| Crystal | Symmetry | System | Theory | Remark | ΔEf [eV] |
|---|---|---|---|---|---|
| Cs2Ni3S4 | Fmmm | neutral S self-interstitial, 36-atom cell, from the pure elements | PBEsol | - | 0.49 |
| Nb2Rh2InSb | I-42d | neutral Rh-on-In antisite defect, 24-atom cell, from the pure elements | r2SCAN | - | 2.72 |
| MgCu2In | P63/mmc | neutral Mg-on-Cu antisite, 32-atom cell, from the pure elements | PBEsol | - | 0.44 |
| Ge7C | R3m | neutral C vacancy, under -1.6% of biaxial strain in the (111) plane, 32-atom cell, Ge-rich | SCAN | doubtful: it includes the strain energy of another functional's geometry | 2.26 |
| Na2UTe2O10 | C2/m | neutral Na interstitial, 30-atom cell, from the pure elements | HSE06 | doubtful: it includes the strain energy of another functional's geometry | -1.66 |
| SnGe4Se3Te2 | Cm | neutral Sn-on-Te antisite defect (3-fold site), 30-atom cell, from the pure elements | PET-MAD-S 1.6 (machine-learned potential) | doubtful: it relaxed to a cell whose proportions differ from the given one's by over 8% | 1.30 |
| NbTi2Mo2S10 | Cm | neutral Ti vacancy (site 2 of 2), 30-atom cell, from the pure elements | HSE06+D3(BJ) | doubtful: it includes the strain energy of another functional's geometry | 6.34 |
| YScAuAg | F-43m | neutral O interstitial, 32-atom cell, from the pure elements | r2SCAN | doubtful: a label or description may not fit the structure that was computed | -4.09 |
| ThRu4P12 | Im-3 | neutral P-on-Ru antisite, 34-atom cell, from the pure elements | GAM | doubtful: it includes the strain energy of another functional's geometry | 4.07 |
| barium thioaluminate (BaAl2S4) | P4/nbm | neutral Al self-interstitial, 28-atom cell, from the pure elements | SevenNet-0 (machine-learned potential) | - | 1.66 |
| ordered ZnSe0.6Te0.4 | R3m | neutral Se-on-Te antisite defect (site 1 of 2), 40-atom cell, from the pure elements | LDA | doubtful: it includes the strain energy of another functional's geometry | -0.42 |
| Pd3Au8 | C2/m | neutral Au vacancy (site 1 of 4), 33-atom cell, Au-rich | r2SCAN | - | 0.89 |
| BaAg2CuF8 | I-4 | neutral Ag vacancy (4-fold site), 24-atom cell, from the pure elements | PBEsol | - | 3.39 |
| Ba3Y2MoO9 | P-3m1 | neutral O vacancy (6-fold site), 30-atom cell, from the pure elements | TM | doubtful: it includes the strain energy of another functional's geometry | 5.11 |
| Si8C7Ge | F-43m | neutral C self-interstitial, 64-atom cell, from the pure elements | mBEEF | doubtful: it includes the strain energy of another functional's geometry | 3.94 |
| Mg2IrInO6 | R3 | neutral Mg vacancy (site 2 of 2), 40-atom cell, from the pure elements | r2SCAN | not the ground state; doubtful | 6.00 |
| In3Al3P5As | P1 | neutral P vacancy (site 4 of 5), 24-atom cell, from the pure elements | HSE06 | doubtful: it includes the strain energy of another functional's geometry | 3.48 |
| ordered InAs0.875Sb0.125 | P-4m2 | neutral As vacancy (site 1 of 3), 32-atom cell, from the pure elements | SG4 | doubtful: it includes the strain energy of another functional's geometry | 2.54 |
| Mg6Ga5Al | Immm | neutral Ga vacancy (site 1 of 3), 36-atom cell, from the pure elements | r2SCAN | - | 0.73 |
| NbSn5 | Pmma | neutral Nb-on-Sn antisite defect (10-fold site), 24-atom cell, Sn-rich | r2SCAN | - | -0.37 |
| Sr5InGe2 | Fmmm | neutral Sr vacancy (14-fold site), 32-atom cell, from the pure elements | r²SCAN+D3(BJ)-ATM | - | 1.67 |
| PbCd2Se3 | C2/c | neutral Se vacancy (site 2 of 2), 36-atom cell, from the pure elements | rev-vdW-DF2 | doubtful: it includes the strain energy of another functional's geometry | 1.99 |
| ordered Hf0.5Zr0.5Cr2 | F-43m | neutral Cr-on-Hf antisite defect, 24-atom cell, from the pure elements | LDA | doubtful: it includes the strain energy of another functional's geometry | 2.18 |
| Ti3ZnO | Cmcm | neutral Ti vacancy (site 2 of 2), 30-atom cell, from the pure elements | r2SCAN | - | 2.34 |